According to DFT-PBEsol, the (001) face of monoclinic BaLa2ZrO6 (No. 14) (6.0 Å slab) has a surface energy of 0.8 J/m2.
At the DFT-PBEsol level, P substituting for O (P_O) (next to 2 Hf) in orthorhombic Ba3HfTi2O9 (No. 35) (1 out of 18) shows a net spin moment of the cell of 1 μB and a largest spin moment on one atom of 0.377 μB.
According to DFT-PBE, the (10-10) surface of Mg3Cd3S3Te2Se (P31m) (6.5 Å film) has a calculated smallest direct gap of 2.152 eV.
According to rev-vdW-DF2, WS3 (P4/ncc) has a calculated smallest direct gap of 0.850 eV.
At the DFT-PBE level, rhombohedral NaLiTaNbO6 (No. 146) shows a volume of 12 Å³/atom.
According to LDA (VWN), TaTi3N4 (P-3m1) has a density of states within about 0.4 eV of the Fermi level of 0.615 states/eV per atom.
At the DFT-PBEsol level, a film with its surfaces parallel to the (111) planes of Nb (≈8 Å thick, Nb → Ag substitution at the outermost Nb sites) shows a work function of 4.2 eV.
According to DFT-r2SCAN, the (110) surface of rutile TiO2 (P42/mnm) (6.5 Å film) has a surface energy of 0.5 J/m2. Experiment gives TiO2 (rutile, P42/mnm) a mean surface energy of 2.2 J/m² (surface enthalpy).
According to DFT-HSE06, tetragonal MgZnO2 (No. 123) (remark: doubtful: it includes the strain energy of another functional's geometry) has an energy of mixing from MgO and ZnO in the Fm-3m structure of -3.039 meV/atom.
According to DFT-PBE, Sn4S6TeSe (Cm) has an energy of mixing from Sn2S3Se and Sn2S3Te in the Ima2 structure of 0.263 meV/atom.
According to DFT-PBEsol, the (001) face of monoclinic CoNiSi2 (No. 4) (4.4 Å slab) has a surface energy of 1.6 J/m2.
According to DFT-PBEsol, a neutral Ge vacancy (site 2 of 2) in Ge (P43212) (24-atom cell, from the pure elements) (remark: doubtful: it includes the strain energy of another functional's geometry) has a defect formation energy of 2.0 eV.
At the DFT-HSE06 level, the (11-20) face of trigonal Na3ClI2 (No. 164) (4.4 Å slab) shows a calculated smallest direct gap of 4.625 eV.
According to PBE+D3(BJ), a neutral B-on-Al antisite defect (B_Al) (site 2 of 2) in monoclinic InAlBN3 (No. 8) (36-atom simulation cell, with respect to the elemental phases) (remark: doubtful: it includes the strain energy of another functional's geometry) has a defect formation energy of 1.2 eV.
At the DFT-PBEsol level, rhombohedral VSiC2 (No. 160) shows a lattice constant a of 3.085 Å, a lattice constant c of 15.76 Å, a density of 3.952 g/cm³, a mean distance to the nearest neighbour of 1.901 Å and a shortest distance between two atoms of 1.871 Å.
According to TPSS, a neutral native Sb interstitial (Sb_i) in orthorhombic Al4As3Sb (No. 25) (periodic cell with 32 atoms) has a net spin moment of the cell of 1.001 μB and a largest spin moment on one atom of 0.189 μB.
According to DFT (LDA), the (100) surface of Fe3Co (Pmma) (5.9 Å film) has a work function of 4.9 eV.
At the DFT-PBE level, the (11-20) face of rhombohedral SnCdTe2 (No. 166) (8.9 Å slab) shows an electron affinity of 4.2 eV.
At the HSE06@PBE level, the (110) face of tetragonal AgGaS2 (4.1 Å slab) shows an ionization energy of 7.1 eV.
At the DFT-HSE06 level, trigonal Ge3Si (No. 156) shows a calculated smallest direct gap of 0.660 eV.
According to PET-MAD-S 1.6 (machine-learned potential), monoclinic PbTa2SiC2Ge2 (No. 3) has a bulk modulus of 96 GPa.
According to DFT-PBE, Ga substituting for W in a sheet of WMoS4 (16.7% Ga) has a work function of 5.5 eV.
At the DFT-PBEsol level, a neutral Si-on-Li antisite defect (Si_Li) (11-fold site) in rhombohedral Li2Si (No. 166) (periodic cell with 24 atoms) shows a density of states within about 0.4 eV of the Fermi level of 0.256 states/eV per atom.
At the DFT-PBEsol level, monoclinic WHfTi2O8 (No. 3) shows a mean distance from Ti to its 6 nearest neighbours of 1.986 Å and a mean distance from Hf to its 6 nearest neighbours of 2.062 Å.
According to DFT-PBEsol, the (111) face of diamond (C) (H-terminated 10.3 Å slab) has an ionization energy of 3.6 eV.
At the DFT-PBEsol level, monoclinic Ga2InAlO6 (No. 8) shows a mean electron mass of 0.25 m_e.
At the DFT-PBEsol level, a neutral vacant Cs site (Va_Cs) in B2 CsCl (periodic cell with 32 atoms) (remark: doubtful: the moment doesn't fit the electron count, so bands are partly filled on this k-mesh) shows a calculated widest gap near the Fermi level of 5.313 eV and a calculated gap between filled and empty levels of 0.000 eV. Measurements on undoped CsCl (Pm-3m) find a band gap of 8.3 eV.
At the LAK level, a 2D sheet of trigonal Sn2GeSe6 (No. 162) (1 ML) shows an electron affinity of 5.2 eV.
According to DFT-r2SCAN, the (001) face of tetragonal TaNb2C3 (No. 139) (13.5 Å slab) has a density of states within about 0.2 eV of the Fermi level of 0.307 states/eV per atom.
According to HSEsol, Se substituting for As (Se_As) in icosahedral boron arsenide (B6As) (1 out of 4) has a calculated widest gap near the Fermi level of 2.359 eV and a calculated gap between filled and empty levels of 0.000 eV. When undoped B6As (R-3m) is measured, the band gap is 3.47 eV.
At the CHGNet 0.3.0 (machine-learned potential) level, orthorhombic VSi (No. 38) (remark: doubtful: it relaxed to a cell whose proportions differ from the given one's by over 8%) shows a volume of 13 Å³/atom.
According to DFT-r2SCAN, a (0001) film of Zr (about 8 Å thick, with Ta for the outermost Zr) has a density of states within about 0.2 eV of the Fermi level of 1.561 states/eV per atom.